* BeCdGeO₄ (I-4): TM electron effective mass 0.31 m_e
* C₄H₂₄Cl₂N₈NiO₈Se₄ (P-1): rVV10 (remark: doubtful) electron effective mass 2.29 m_e
* K2GeBr6 (I4/m): PBEsol electron effective mass 0.45 m_e
* C₇H₈S (P2₁): rVV10 electron effective mass 1.39 m_e
* C₄HN₅ (P2₁/c): rVV10 electron effective mass 2.40 m_e
* PbCd3Se2S2 (P1), P1 order with 68% unlike pairs: PBEsol electron effective mass 0.46 m_e
* C₄H₆Cl₁₀Ge₄ (P-1): rVV10 electron effective mass 1.56 m_e
* rutile SnO2 (P42/mnm), +3% biaxial strain in the (100) plane: AM05 electron effective mass 0.16 m_e [experiment: unstrained SnO2 (P42/mnm): electron mass 0.3 m_e (density-of-states)]
* ordered In₀.₅Al₀.₅S (Ima2): r2SCAN+rVV10 electron effective mass 0.34 m_e
* In₂F₃ (C2/m): vdW-DF electron effective mass 0.76 m_e
* Al₂NbVO₈ (Pmma), under biaxial strain of -1.2% in the (001) plane: PBEsol (remark: doubtful) electron effective mass 3.60 m_e
* CuNCO (P2₁/m), under biaxial strain of -0.75% in the (001) plane: rev-vdW-DF2 (remark: doubtful: it relaxed to a cell whose proportions differ from the given one's by over 8%) electron effective mass 1.08 m_e
* PbCdSeTe (P3m1): WC electron effective mass 0.35 m_e
* ZrPtS₄ (P2/m), +1% uniaxial deformation along [001]: TASK electron effective mass 0.49 m_e
* ordered AgZnAl₀.₅Ga₀.₅Se₃ (P1): r2SCAN+D3(BJ) electron effective mass 0.13 m_e
* Al₂CuAgO₄ (P-6m2): r²SCAN electron effective mass 0.78 m_e